Calculated properties

Al16Ru7Sc6 in Fm-3m | r²SCAN | bulk modulus B_0: 140 GPa
F5O7V6 in P1 | r²SCAN+U | bulk modulus B_0: 178 GPa
Ag4CaPd in F-43m | r²SCAN | bulk modulus B_0: 85 GPa
OPdTi2Zr in I4/mcm | r²SCAN | bulk modulus B_0: 172 GPa
C10H10Cl2N2 in P-1 | r²SCAN+rVV10 | bulk modulus B_0: 11 GPa
Li4O6PdSn in C2 | r²SCAN | bulk modulus B_0: 105 GPa
AgCu4Ho in F-43m | r²SCAN | bulk modulus B_0: 123 GPa
Sr6Sb2ON in Fm-3m | r²SCAN+rVV10 | bulk modulus B_0: 52 GPa
S5Sc4Y in Immm | r²SCAN | bulk modulus B_0: 104 GPa
YZn5Zr4 in P4/mmm | r²SCAN | bulk modulus B_0: 102 GPa
Ca6In2O in Fm-3m | r²SCAN | bulk modulus B_0: 37 GPa
CrMoSi4 in P4/mmm | r²SCAN | bulk modulus B_0: 215 GPa
C8H4O4Sn in C2 | r²SCAN+rVV10 | bulk modulus B_0: 17 GPa
In2MgO6Sn in R3 | r²SCAN | bulk modulus B_0: 164 GPa
Y4ZnSeS2 in P2/m | r²SCAN | bulk modulus B_0: 78 GPa
La2MgNi3As4 in P-4m2 | r²SCAN | bulk modulus B_0: 101 GPa